Computed values

Q: What does r2SCAN meta-GGA give for PaSc2Os3 (P-3m1)?
A: The mean Bader atomic volume of protactinium is 18.1 Å3, the mean Bader atomic volume of scandium is 9.8 Å3 and the mean Bader atomic volume of osmium is 23.2 Å3.

Q: What does r2SCAN+rVV10 give for Sr₂SnBiAs (P2₁/m)?
A: The mean Bader atomic volume of strontium is 22.1 Å3, the mean Bader atomic volume of tin is 38.5 Å3, the mean Bader atomic volume of bismuth is 49.0 Å3 and the mean Bader atomic volume of arsenic is 42.2 Å3.

Q: What does r2SCAN+rVV10 give for CsK2Sn2Br7 (Imm2)?
A: The mean Bader atomic volume of cesium is 43.6 Å3, the mean Bader atomic volume of potassium is 20.5 Å3, the mean Bader atomic volume of tin is 26.0 Å3 and the mean Bader atomic volume of bromine is 42.9 Å3.

Task: estimate the r2SCAN+U result for InVMo2O8 (P-3m1).
Answer: mean Bader atomic volume of indium 26.5 Å3, mean Bader atomic volume of vanadium 7.8 Å3, mean Bader atomic volume of molybdenum 11.4 Å3 and mean Bader atomic volume of oxygen 17.4 Å3

Task: estimate the r2SCAN meta-GGA result for LaY2Cu (P4mm).
Answer: mean Bader atomic volume of lanthanum 31.4 Å3, mean Bader atomic volume of yttrium 28.4 Å3 and mean Bader atomic volume of copper 27.1 Å3

Task: estimate the r2SCAN meta-GGA result for ZrPt₂Au (I4/mmm).
Answer: mean Bader atomic volume of zirconium 11.9 Å3, mean Bader atomic volume of platinum 18.8 Å3 and mean Bader atomic volume of gold 18.0 Å3

Task: estimate the r2SCAN+U result for SrNi₂TeO₆ (R3).
Answer: mean Bader atomic volume of strontium 15.2 Å3, mean Bader atomic volume of nickel 9.6 Å3, mean Bader atomic volume of tellurium 8.6 Å3 and mean Bader atomic volume of oxygen 12.5 Å3

Q: What does r2SCAN meta-GGA give for tetragonal Al₂S₃?
A: The mean Bader atomic volume of aluminum is 4.8 Å3 and the mean Bader atomic volume of sulfur is 27.8 Å3.